Computed values

## rock-salt zirconium nitride (space group Fm-3m, no. 225)
HSE06 results
electronic DOS in a window of about ±0.4 eV centered on the Fermi energy: 0.279 states/eV per atom

## tetragonal Ir$_{9}$NiV$_{2}$ (space group P4/mmm, no. 123), neutral point defect $\mathrm{v_{Ni}}$, 48-atom cell, from the pure elements
r²SCAN results
defect formation energy: 1.73 eV

## Ta2Nb4Si5 (space group C2/c), neutral Nb-on-Ta antisite, 44-atom cell
optB88-vdW results
electronic DOS in a window of about ±0.4 eV centered on the Fermi energy: 0.517 states/eV per atom

## monoclinic AlAs$_{3}$In$_{2}$(100) surface (space group C2, no. 5), 6.3 Å film
HSE06 results
electron affinity: 4.53 eV

## monoclinic Bi$_{2}$LuO$_{8}$Y (space group C2, no. 5)
HSE06 results
average distance from Bi to its 6 nearest neighbors: 2.148 Å

## AgW$_{6}$, thin film exposing the (110) face, about 8 Å thick ({521} on the underlying cubic axes), with Ta for the outermost W
HSE06 results
remark: doubtful: this k-mesh is coarse for a metal
WF: 3.62 eV

## cubic EuGePt (space group P2$_{1}$3, no. 198)
r²SCAN results
formation energy per atom: -1.04 eV atom⁻¹

## monoclinic AsIrTe (space group P2$_{1}$/c, no. 14)
LDA results
remark: doubtful: it includes the strain energy of another functional's geometry
formation energy per atom: -0.43 eV atom⁻¹

## orthorhombic Al$_{2}$AuCa (space group Cmcm, no. 63)
r2SCAN+rVV10 results
electronic DOS in a window of about ±0.4 eV centered on the Fermi energy: 0.299 states/eV per atom

## tetragonal B$_{2}$Fe$_{2}$N$_{3}$Y$_{3}$ (space group I4/mmm, no. 139), neutral point defect $\mathrm{V_{B}}$, 50-atom cell
r²SCAN results
mean outward NN displacement Δr around the defect: -0.081 Å
largest displacement of a host atom: 0.081 Å

## Zn2HfO4 (space group Pbam)
HSE06 results
theoretical lowest direct bandgap: 4.465 eV
optical transition energy (median): 10.74 eV

## tetragonal AgCu$_{7}$(100) surface (space group I4/mmm, no. 139), 5.5 Å film
r²SCAN results
average distance from each atom to its closest neighbor: 2.498 Å
distance between the top and bottom atomic planes of the slab: 3.926 Å
shortest interatomic distance: 2.429 Å

## tetragonal CaO$_{8}$V$_{2}$Zr (space group I-4m2, no. 119), point defect $\mathrm{Ti_{V}}$ (site 1 of 2), 1 in 6
PBEsol results
remark: doubtful: the moment doesn't fit the electron count, so bands are partly filled on this k-mesh
M$_{tot}$ per cell: 0.811 μB
largest atomic spin magnetic moment: 0.102 μB

## rhombohedral Cd$_{2}$S$_{3}$TeZn$_{2}$(11-20) surface (space group R3m, no. 160), 4.0 Å film
N12-SX results
theoretical energy gap: 3.42 eV

## triclinic Ca$_{4}$CoMnO$_{12}$Ta$_{2}$ (space group P-1, no. 2)
LDA results
remark: doubtful: it includes the strain energy of another functional's geometry
formation energy per atom: -3.14 eV atom⁻¹

## orthorhombic As$_{2}$GeNi$_{5}$(001) surface (space group Immm, no. 71), 5.6 Å film
HISS results
WF: 5.71 eV